DFT results

crystal & space group & system & functional & result \\
\hline
tetragonal SrNiAuSn2 & No. 129 & - & r²SCAN & mean Bader charge (Sr) 1.40 e; mean Bader charge (Ni) -0.63 e; mean Bader charge (Au) -0.85 e; mean Bader charge (Sn) 0.04 e \\
orthorhombic NpIrSn & No. 38 & - & r²SCAN & electrons per atom (filled shells, Np 6d) 2.5; band centre from the Fermi level (filled shells, Np 6d) -2.92 eV; electrons per atom (filled shells, Np 5f) 4.1; band centre from the Fermi level (filled shells, Np 5f) -0.81 eV; electrons per atom (filled shells, Ir 5d) 8.0; band centre from the Fermi level (filled shells, Ir 5d) -2.78 eV \\
hexagonal HfZrSbP & No. 186 & - & r²SCAN & plasma frequency 2.55 eV; rms Fermi velocity 4.67 ×10⁵ m/s; resistivity times mean free path 39.1 ×10⁻¹⁶ Ω m²; lowest plasma frequency 2.35 eV; highest plasma frequency 2.64 eV; resistivity times mean free path along best axis 35.9 ×10⁻¹⁶ Ω m² \\
triclinic Zr13Ru2 & No. 2 & 99Ru Mössbauer effect & r²SCAN & isomer shift against Ru metal (Ru) 0.27 mm/s; quadrupole coupling (Ru) -0.77 mm/s; field gradient Vzz (Ru) -9.99 ×10²¹ V/m²; field gradient's asymmetry (Ru) 0.39 \\